Computed values

the reaction Ti(CH2)(CH3)Cp2* → Ti(CH3)Cp2* + CH2* on Al-terminated Al3Ti(110) was studied in optB88-vdW//rev-vdW-DF2 (remark: this method puts whole depositions too far uphill), where its reaction energy for separately adsorbed reactants and products equals 0.01 eV.
Within HSE06-D3(BJ)//r²SCAN+rVV10 with a ωB97M-V cluster correction, the etch step (*Si)SiBr3 → *SiBr + SiBr2(g) (SiBr2 leaving; once the site has reacted with 2 HBr) on Si(100) 2×1 with both atoms of every dimer bearing one Br (simulation cell with a 1.18 nm² cross-section parallel to the surface) (remark: r2SCAN+rVV10 missed its lab check on desorption; includes the strain of a crowded layer) is found to have a ΔE_rxn (to separated products) of 0.60 eV and an E_des of the gaseous product of 0.57 eV.
Within RPBE//rev-vdW-DF2, the reaction Mo(HI)(NH)* → Mo(NH)* + HI* on Mo/N-terminated β-Mo2N(001) (remark: this method puts whole depositions too far uphill; the program warned about an electronic state) is found to have a reaction energy for separately adsorbed reactants and products of 0.28 eV.
Within rev-vdW-DF2, splitting of Mo(PF3)4* into co-products Mo(PF3)3* and PF3* on the (110) face of molybdenum (remark: this method puts whole depositions too far uphill) is found to have a reaction energy for separately adsorbed reactants and products of -0.70 eV.